First-principles data

Ga4Pt3RhY2 [P-4m2] | r²SCAN | 4s orbital population per Ga atom (occupied states) 1.1 | normalized first moment of the occupied Ga 4s projected density of states about EF -7.09 eV | 4p orbital population per Ga atom (occupied states) 2.2 | normalized first moment of the occupied Ga 4p projected density of states about EF -3.50 eV
Ir8Ni [I4/mmm] | r²SCAN | 3d orbital population per Ni atom (occupied states) 8.8 | normalized first moment of the occupied Ni 3d projected density of states about EF -2.14 eV | 5d orbital population per Ir atom (occupied states) 7.8 | normalized first moment of the occupied Ir 5d projected density of states about EF -4.03 eV
GaPdScY [Amm2] | r²SCAN | 4s orbital population per Ga atom (occupied states) 1.2 | normalized first moment of the occupied Ga 4s projected density of states about EF -6.37 eV | 4p orbital population per Ga atom (occupied states) 2.6 | normalized first moment of the occupied Ga 4p projected density of states about EF -1.99 eV
Mg4GaSn3 [Pmm2] | r²SCAN | 4s orbital population per Ga atom (occupied states) 1.5 | normalized first moment of the occupied Ga 4s projected density of states about EF -6.27 eV | 4p orbital population per Ga atom (occupied states) 2.9 | normalized first moment of the occupied Ga 4p projected density of states about EF -2.91 eV | 5s orbital population per Sn atom (occupied states) 1.6 | normalized first moment of the occupied Sn 5s projected density of states about EF -7.71 eV
Cs3SiTe3 [C2/m] | r²SCAN+rVV10 | 5p orbital population per Cs atom (occupied states) 6.0 | centre of gravity of the occupied Cs 5p states with respect to the top of the valence band -8.49 eV | 3p orbital population per Si atom (occupied states) 2.5 | 5s orbital population per Te atom (occupied states) 1.8 | centre of gravity of the occupied Te 5s states with respect to the top of the valence band -9.94 eV | 5p orbital population per Te atom (occupied states) 4.9
MnNi9Sn2 [P4/mmm] | r²SCAN | 5p orbital population per Sn atom (occupied states) 3.0 | normalized first moment of the occupied Sn 5p projected density of states about EF -4.59 eV
MnNiRhIn [F-43m] | r²SCAN | 3d orbital population per Mn atom (occupied states) 5.5 | normalized first moment of the occupied Mn 3d projected density of states about EF -2.97 eV | 3d orbital population per Ni atom (occupied states) 8.9 | normalized first moment of the occupied Ni 3d projected density of states about EF -2.20 eV | 4d orbital population per Rh atom (occupied states) 8.5 | normalized first moment of the occupied Rh 4d projected density of states about EF -2.69 eV
InCa3Cs4Cl12 [Im-3m] | r²SCAN+rVV10 | 5p orbital population per Cs atom (occupied states) 6.0 | centre of gravity of the occupied Cs 5p states with respect to the top of the valence band -8.96 eV | 5s orbital population per In atom (occupied states) 1.3 | centre of gravity of the occupied In 5s states with respect to the top of the valence band -4.27 eV | 5p orbital population per In atom (occupied states) 1.2 | 3p orbital population per Cl atom (occupied states) 5.7
YbCs2F5 [C2/m] | r²SCAN | 5p orbital population per Cs atom (occupied states) 5.9 | centre of gravity of the occupied Cs 5p states with respect to the top of the valence band -6.24 eV | 5d orbital population per Yb atom (occupied states) 1.0 | centre of gravity of the occupied Yb 5d states with respect to the top of the valence band -3.65 eV | 4f orbital population per Yb atom (occupied states) 13 | centre of gravity of the occupied Yb 4f states with respect to the top of the valence band -1.12 eV
La2N2Te [C2/c] | r²SCAN | 5d orbital population per La atom (occupied states) 1.7 | centre of gravity of the occupied La 5d states with respect to the top of the valence band -3.42 eV | 4f orbital population per La atom (occupied states) 0.3 | centre of gravity of the occupied La 4f states with respect to the top of the valence band -1.94 eV | 2p orbital population per N atom (occupied states) 3.6 | centre of gravity of the occupied N 2p states with respect to the top of the valence band -4.43 eV
Y4Ru3Ga [P4/mmm] | r²SCAN | 4p orbital population per Ga atom (occupied states) 2.2 | normalized first moment of the occupied Ga 4p projected density of states about EF -2.19 eV
Pa2Br8F [Immm] | r²SCAN+rVV10 | 2p orbital population per F atom (occupied states) 5.3 | normalized first moment of the occupied F 2p projected density of states about EF -7.29 eV
C4H14F5InN2 [Ibam] | r²SCAN+rVV10 | 5p orbital population per In atom (occupied states) 0.5 | centre of gravity of the occupied In 5p states with respect to the top of the valence band -2.16 eV | 2p orbital population per C atom (occupied states) 3.1 | centre of gravity of the occupied C 2p states with respect to the top of the valence band -2.94 eV | 2p orbital population per F atom (occupied states) 5.7 | centre of gravity of the occupied F 2p states with respect to the top of the valence band -1.05 eV
Pd2BaF6 [I4/mmm] | r²SCAN | 5p orbital population per Ba atom (occupied states) 5.9 | centre of gravity of the occupied Ba 5p states with respect to the top of the valence band -10.11 eV | 4d orbital population per Pd atom (occupied states) 8.3 | centre of gravity of the occupied Pd 4d states with respect to the top of the valence band -2.33 eV | 2p orbital population per F atom (occupied states) 5.7 | centre of gravity of the occupied F 2p states with respect to the top of the valence band -3.79 eV
Gd4Si3S12 [R3c] | r²SCAN | 5d orbital population per Gd atom (occupied states) 1.7 | 4f orbital population per Gd atom (occupied states) 7.1 | centre of gravity of the occupied Gd 4f states with respect to the top of the valence band -4.68 eV | 3p orbital population per Si atom (occupied states) 2.2 | 3p orbital population per S atom (occupied states) 4.7 | centre of gravity of the occupied S 3p states with respect to the top of the valence band -2.34 eV
CoHfBN [P4/nmm] | r²SCAN | 2p orbital population per N atom (occupied states) 4.1 | normalized first moment of the occupied N 2p projected density of states about EF -5.72 eV